Calculated properties

## Cs6O2Te (space group P31m)
DFT (r2SCAN) results
electronic permittivity: 3.66

## InSbS3 (space group Pnma)
HSE06+D3 results
net moment: 0.00 μB/atom